First-principles data

Within r2SCAN meta-GGA, Zn5S3SeTe (Imm2) (remark: without LO-TO splitting) is found to have a maximum zone-center phonon frequency (no LO-TO splitting) of 314 cm-1.
intermetallic Hf2Mo (No. 164) was studied in BEEF-vdW (remark: without LO-TO splitting), where its maximum zone-center phonon frequency (no LO-TO splitting) equals 167 cm-1.
LiSr2AuO4 (lithium strontium gold oxide) (No. 123) was studied in SG4 (remark: without LO-TO splitting), where its maximum zone-center phonon frequency (no LO-TO splitting) equals 624 cm-1.
Within DFT (PBEsol), L10 VIr (remark: without LO-TO splitting) is found to have a maximum zone-center phonon frequency (no LO-TO splitting) of 246 cm-1.
Within rVV10, Ca2LaN2 (calcium lanthanum nitride) (No. 166) (remark: without LO-TO splitting) is found to have a maximum zone-center phonon frequency (no LO-TO splitting) of 471 cm-1.
Within DFT (PBEsol), Ti6WO12 (R-3) (remark: without LO-TO splitting) is found to have a maximum zone-center phonon frequency (no LO-TO splitting) of 616 cm-1.
ordered ZnS0.8Te0.2 (No. 119) was studied in PBE0-1/3 (remark: without LO-TO splitting), where its maximum zone-center phonon frequency (no LO-TO splitting) equals 329 cm-1.
Within PET-MAD-S 1.6 (machine-learned potential), BaAgBiSe3 (barium silver bismuth selenide) (No. 11) (remark: without LO-TO splitting) is found to have a maximum zone-center phonon frequency (no LO-TO splitting) of 157 cm-1.